| formula | system | method | remark | energy relative to 0.875 perovskite CaTiO3 + 0.125 rutile TiO2 [meV per formula unit] |
|---|---|---|---|---|
| perovskite CaTiO3 supercell of 8 formula units with 1 Ca vacancy and 1 O vacancy | lowest-energy configuration found, zero stress | HSE06 on r2SCAN+rVV10 geometries | not checked against measurements | 256.6 |